We ran HSE06 on Hg7Cu (No. 69) and found that its calculated band-gap energy is 0.00 eV.